Computed values

Calculations on single H atom on RhAl(110) (Al/Rh termination) with 3.0 preadsorbed PF3 per nm² (surface cell area 1.01 nm²) with rev-vdW-DF2 yield a shortest adsorbate-to-substrate H–Rh bond distance of 1.85 Å and a shortest adsorbate-to-substrate H–Al bond distance of 1.99 Å.